Calculated properties

formula, functional, signed vertical distance of Zn above the clean slab's top atoms [angstrom], Zn displacement from the ideal lattice site [angstrom], r(Zn–nearest Cu) [angstrom], Bader effective charge of Zn [e], maximum host-atom displacement [angstrom]
Cu(100) slab with a single Zn-for-Cu substitution at 5.4 Å depth, rev-vdW-DF2, -5.33, 0.03, 2.56, 0.22, 0.07